4H-SiC (P6_3mc), chlorine–silicon defect pair (Cl_C–Si_C), 4H polytype, charge +1, on the C site with 4 Si at 1.88 to 1.90 Å and the C site with 4 Si at 1.89 Å, atom: Si with 4 Si at 2.13 to 2.17 Å, part of the defect by r2SCAN ΔSCF (remark: such values missed their lab check; the frozen core may make Si's shifts 10 to 20% too large) → Si 2p core-level shift with respect to the site-averaged pristine bulk value -2.49 eV, Si 2p BE shift due to initial-state effects, relative to the pristine bulk value averaged over Si sites -2.19 eV, final-state term of the Si 2p CLS (referenced to the mean of all Si sites in the defect-free bulk) -0.30 eV
(110)Si/SiO2 structure, Si atom (bonded to 2 H at 1.48 to 1.50 Å and 2 Si at 2.33 to 2.34 Å; bonded to the added H; 0.1 Å into the Si from the interface) at interstitial H (charge -1; 1.3 Å into the amorphous SiO2 from the interface) in a stack by HSE06 ΔSCF (remark: atoms' shifts narrowly missed their lab check; one small model of the interface; the frozen core made Si's shifts 12% too large in test molecules) → change in the same atom's Si 2p binding energy on introducing the defect -0.50 eV
HfO2 on Si(001), Si atom (bonded to 1 O at 1.70 Å and 2 Si at 2.41 to 2.43 Å; 3.9 Å from the defect's centre; 0.3 Å into the Si from the interface) at an O vacancy with added H (charge +1; 1.7 Å into the amorphous HfO2 from the interface) in a stack by HSE06 ΔSCF (remark: atoms' shifts narrowly missed their lab check; one small model of the interface; atoms move off their sites; the passivant doesn't stay bonded at the defect; the frozen core made Si's shifts 12% too large in test molecules) → Si 2p BE shift (zero at the mean line inside defect-free Si) 1.29 eV
Al2O3 on (0001)-oriented SiC (4H polytype), Si atom (bonded to 1 H at 1.79 Å and 4 C at 1.90 to 1.95 Å; bonded to the added H; 5.8 Å into the 4H-SiC from the interface at the Si face (0001) of 4H-SiC) at interstitial H (charge -1; 5.2 Å into the 4H-SiC from the interface at the Si face (0001) of 4H-SiC) in a stack by HSE06 ΔSCF (remark: atoms' shifts narrowly missed their lab check; one small model of the interface; the frozen core made Si's shifts 12% too large in test molecules) → change in the same atom's Si 2p binding energy on introducing the defect -0.52 eV
(001)Si/Si3N4 structure, Si atom (bonded to 4 Si at 2.36 to 2.60 Å; 2.2 Å from the defect's centre; 7.9 Å into the Si from the other interface) at a Si vacancy (charge -2; 9.3 Å into the Si from the interface) in a stack by PBEsol ΔSCF on HSE06 geometries (remark: atoms' shifts narrowly missed their lab check; one small model of the interface; the frozen core made Si's shifts 12% too large in test molecules) → Si 2p BE shift (zero at the mean line inside defect-free Si) -0.77 eV, ΔE_init(Si 2p) relative to the mean binding energy inside the defect-free Si -0.60 eV, Si 2p BE shift due to core-hole screening, relative to the mean line inside the Si in the absence of the defect -0.17 eV
(100)-oriented orthorhombic Hf0.5Zr0.5O2 on amorphous SiO2, Si atom (bonded to 3 O at 1.63 to 1.70 Å and 1 Si at 2.40 Å; 1.3 Å from the defect's centre; 0.7 Å into the amorphous SiO2 from the interface) at an O vacancy (charge 0; 1.9 Å into the amorphous SiO2 from the interface) in a stack by HSE06 ΔSCF (remark: atoms' shifts narrowly missed their lab check; one small model of the interface; the alloy is an ordered stand-in; the frozen core made Si's shifts 12% too large in test molecules) → Si 2p core-level shift with respect to the mean binding energy in the interior of a-SiO2 without the defect -0.56 eV
SiO2 on the polar faces of 4H-SiC, Si atom (bonded to 3 C at 1.75 to 1.80 Å; 3.6 Å from the defect's centre; 1.2 Å into the 4H-SiC from the interface at the Si face (0001) of 4H-SiC) at a C dangling bond (backed by three Si, a C adatom over a second-layer C) with N in place of the C (charge 0; 0.3 Å into the amorphous SiO2 from the interface at the Si face (0001) of 4H-SiC) in a stack by PBEsol ΔSCF on HSE06 geometries (remark: atoms' shifts narrowly missed their lab check; one small model of the interface; atoms move off their sites; the frozen core made Si's shifts 12% too large in test molecules) → change in the same atom's Si 2p binding energy on introducing the defect 0.35 eV, initial-state part of the defect-induced Si 2p BE shift (same atom, with vs. without the defect) 0.56 eV, Si 2p ΔBE, final-state part (with defect minus without, same atom) -0.21 eV
all-amorphous Al2O3-on-SiO2 stack, Si atom (bonded to 3 O at 1.64 Å and 1 Si at 2.50 Å; 1.3 Å from the defect's centre; 1.9 Å into the amorphous SiO2 from the interface) at an O vacancy (charge 0; 2.9 Å into the amorphous SiO2 from the interface) in a stack by PBEsol ΔSCF on HSE06 geometries (remark: atoms' shifts narrowly missed their lab check; one small model of the interface; the frozen core made Si's shifts 12% too large in test molecules) → Si 2p core-level shift with respect to the mean binding energy in the interior of a-SiO2 without the defect -0.99 eV, Si 2p initial-state shift with respect to the average binding energy in the interior of the amorphous SiO2 without the defect -0.34 eV, ΔBE(Si 2p), final-state component, w.r.t. avg. BE inside defect-free a-SiO2 -0.65 eV
commensurately grown Si0.5Ge0.5 on the (001) surface of silicon, Si atom (bonded to 2 Si at 2.35 to 2.41 Å and 1 Ge at 2.40 Å; 2.1 Å from the defect's centre; 6.2 Å into the Si0.5Ge0.5 from the interface) at a Ge vacancy (charge -1; spin moment 1 μB; 4.9 Å into the Si0.5Ge0.5 from the interface) in a stack by HSE06 ΔSCF (remark: atoms' shifts narrowly missed their lab check; one small model of the interface; the mean of any spin-split line; includes a move of the unpaired electrons, which photoemission may not show; the frozen core made Si's shifts 12% too large in test molecules) → Si 2p CLS vs. the mean BE in the defect-free Si0.5Ge0.5 interior -0.78 eV
Si3N4 on the polar faces of Al0.25Ga0.75N, Si atom (bonded to 3 N at 1.71 to 1.77 Å and 1 Se at 2.29 Å; bonded to the added Se; 2.1 Å into the amorphous Si3N4 from the interface at the metal face (0001) of Al0.25Ga0.75N) at an N dangling bond (backed by two Si and one Al) with Se in place of the N (charge +1; spin moment 1 μB; 1.4 Å into the amorphous Si3N4 from the interface at the metal face (0001) of Al0.25Ga0.75N) in a stack by HSE06 ΔSCF (remark: atoms' shifts narrowly missed their lab check; one small model of the interface; the mean of any spin-split line; its carriers may lie in a trap of the stack's own; the frozen core made Si's shifts 12% too large in test molecules) → Si 2p core-level shift with respect to the mean binding energy in the interior of a-Si3N4 without the defect 0.13 eV
HfO2/SiO2/Si0.75Ge0.25(001) (channel strained to Si), Si atom (bonded to 3 Si at 2.34 to 2.42 Å; 2.3 Å from the defect's centre; 3.1 Å into the Si0.75Ge0.25 from the Si0.75Ge0.25/SiO2 interface at the channel's upper face) at a Si vacancy (charge -1; spin moment 1 μB; 1.7 Å into the Si0.75Ge0.25 from the Si0.75Ge0.25/SiO2 interface at the channel's upper face) in a stack by r2SCAN ΔSCF on HSE06 geometries (remark: atoms' shifts narrowly missed their lab check; one small model of the interface; the alloy is an ordered stand-in; the mean of any spin-split line; atoms move off their sites; includes a move of the unpaired electrons, which photoemission may not show; the frozen core made Si's shifts 12% too large in test molecules) → change in the same atom's Si 2p binding energy on introducing the defect -0.95 eV
Hf0.5Zr0.5O2/SiO2 bilayer on (001) silicon, Si atom (bonded to 1 H at 1.45 Å and 3 O at 1.59 to 1.69 Å; bonded to the added H; 2.3 Å into the amorphous SiO2 from the SiO2/Hf0.5Zr0.5O2 interface nearest the channel's lower face) at interstitial H (charge -1; 2.5 Å into the amorphous SiO2 from the SiO2/Hf0.5Zr0.5O2 interface nearest the channel's lower face) in a stack by PBEsol ΔSCF on HSE06 geometries (remark: atoms' shifts narrowly missed their lab check; one small model of the interface; atoms move off their sites; the frozen core made Si's shifts 12% too large in test molecules; includes this model's interface dipole) → Si 2p BE shift (zero at the mean line inside defect-free Si) 3.15 eV, ΔE_init(Si 2p) relative to the mean binding energy inside the defect-free Si 1.22 eV, Si 2p BE shift due to core-hole screening, relative to the mean line inside the Si in the absence of the defect 1.93 eV
orthorhombic HfO2(100) on amorphous SiO2, Si atom (bonded to 4 O at 1.60 to 1.67 Å; 2.3 Å from the defect's centre; 1.7 Å into the amorphous SiO2 from the interface) at interstitial H (charge +1; 1.4 Å into the amorphous SiO2 from the interface) in a stack by HSE06 ΔSCF (remark: atoms' shifts narrowly missed their lab check; one small model of the interface; the frozen core made Si's shifts 12% too large in test molecules) → Si 2p core-level shift with respect to the mean binding energy in the interior of a-SiO2 without the defect 0.56 eV
amorphous SiO2 on rutile SnO2(101), Si atom (bonded to 4 O at 1.60 to 1.63 Å; 5.5 Å into the amorphous SiO2 from the interface) in a stack by r2SCAN ΔSCF on HSE06 geometries (remark: atoms' shifts narrowly missed their lab check; one small model of the interface; the frozen core made Si's shifts 12% too large in test molecules) → Si 2p chemical shift from the average binding energy in the bulk-like region of the amorphous SiO2 0.08 eV
monoclinic ZrO2, silicon–vacancy defect pair (Si_Zr–Vac_O), charge 0, on the O site with 3 Zr at 2.05 to 2.16 Å, atom: Si with 3 O at 1.69 to 1.80 Å, part of the defect by HSE06 ΔSCF on r2SCAN geometries (remark: such values missed their lab check; the frozen core may make Si's shifts 10 to 20% too large) → Si 2p core-level binding energy shift relative to substitutional Si on the Zr site in charge state 0 -1.84 eV